zircon (ZrSiO4) (+1.5% strain along [001], no Poisson relaxation) was studied in GGA-PBEsol, where its theoretical smallest direct gap equals 4.916 eV.
HfSi5Ge6 in Cm was studied in HSE, where its theoretical smallest direct gap equals 0.651 eV.
Within HSE06@PBE, AgBiNCl in R3m (under 2 GPa pressure) is found to have a theoretical smallest direct gap of 2.157 eV.
BaZnOSe in Pm ((001) plane strained biaxially by -1.5%) was studied in HSE03, where its theoretical smallest direct gap equals 1.633 eV.
Within HSE06@PBE, SnGe2SiO8 in Pmmm (+2% strain along [010], no Poisson relaxation) is found to have a theoretical smallest direct gap of 2.742 eV.
Within revPBE+D3, a 2D sheet of CaCdCl4 (+3% in-plane uniaxial strain perpendicular to the shortest lattice vector) is found to have a theoretical smallest direct gap of 4.163 eV.
Al3As2Sb in Cm (+3% biaxial strain in the (001) plane) was studied in GW (G₀W₀@PBE), where its theoretical smallest direct gap equals 1.808 eV.
Ge2SbAlSe5 in P3m1 was studied in HSE, where its theoretical smallest direct gap equals 0.911 eV.
Within PBE0@PBE, Hf3SiO8 in C2/m is found to have a theoretical smallest direct gap of 5.380 eV.
Within GGA-PBEsol, Pb6SSe3Te2 in Pm (+3% uniaxial strain along [001]) is found to have a theoretical smallest direct gap of 0.162 eV.
A 2D sheet of Cu2WS2Se2 (strained -1.6% along both in-plane axes) was studied in PW91, where its theoretical smallest direct gap equals 1.751 eV.
Experimentally, Si (Fd-3m) has a smallest direct gap of 3.5 eV (298 K, at zone centre). Within HSE, R8 Si in R-3 is found to have a theoretical smallest direct gap of 1.516 eV.